Simulation summary

* bcc Cs(110) on cubic AlAs(110): r2SCAN+rVV10 with HSE06 band edges (remark: this method failed a lab check: a barrier's change between two metals on one substrate) Schottky barrier Φ_n 0.45 eV, Schottky barrier Φ_p 1.53 eV
* Re/α-Ga₂O₃(0001) Schottky contact: r2SCAN with HSE06 band edges (remark: this method failed its lab check) Schottky barrier Φ_n 0.72 eV, Schottky barrier Φ_p 3.90 eV
* β′-NbRu(101) on tetragonal Cu₂HgSiTe₄(001): r2SCAN+rVV10 with HSE06 band edges (remark: this method failed a lab check: a barrier's change between two metals on one substrate) Schottky barrier Φ_n 0.46 eV, Schottky barrier Φ_p 0.23 eV
* Ru(0001) deposited on rock salt-type NaCl(110): r2SCAN+rVV10 with HSE06 band edges Schottky barrier Φ_n 2.63 eV
* Ho₀.₉Ga₀.₁O₁.₅ on a 3C-SiC substrate: r2SCAN with hybrid band edges (remark: a learned potential made the glass; this method failed its lab check; 4f levels left out) conduction-band offset (Ho₀.₉Ga₀.₁O₁.₅ minus 3C-SiC) 2.491 eV, valence-band offset (3C-SiC minus Ho₀.₉Ga₀.₁O₁.₅) 0.804 eV
* EuSi₂/diamond(100) Schottky contact: r2SCAN with HSE06 band edges (remark: this method failed its lab check) Schottky barrier Φ_n 4.63 eV, Schottky barrier Φ_p 0.67 eV
* La/Ge(110) Schottky contact: r2SCAN with HSE06 band edges Schottky barrier Φ_n 0.66 eV, Schottky barrier Φ_p -0.01 eV
* WC-type MoP(101̄1) on half-Heusler NbFeSb(110): r2SCAN+rVV10 with HSE06 band edges (remark: this method failed a lab check: a barrier's change between two metals on one substrate) Schottky barrier Φ_n 0.42 eV, Schottky barrier Φ_p 0.84 eV